First-principles data

| Formula | Symmetry | Method | Lattice constant a [Å] | Lattice parameter c [Å] | Mass per unit volume [g/cm3] | Mean nearest-neighbour distance [Å] | Shortest bond length from Si to its first coordination sphere [Å] | Largest Si–ligand distance in the first coordination shell [Å] |
|---|---|---|---|---|---|---|---|---|
| Ge7Si | P3m1 | GGA-PBEsol | 3.990 | 13.08 | 4.941 | 2.435 | 2.400 | 2.430 |